Simulation summary

| crystal | system | functional | d(Ru–O) at the TS (bond formed) [Å] | d(Ru–C) at the TS (bond cleaved) [Å] | lower bound on the magnitude of the imaginary frequency at the transition state [cm⁻¹] |
|---|---|---|---|---|---|
| OH-terminated α-cristobalite SiO$_{2}$(101), 4.9 single SiOH/nm² | reaction Ru(chd)(CO)3 → Ru(chd)(CO)2* + CO (neutral ligand's displacement; chd = 1,3-cyclohexadiene), in-plane supercell area 1.63 nm² | r2SCAN+rVV10 | 2.66 | 2.72 | 88 |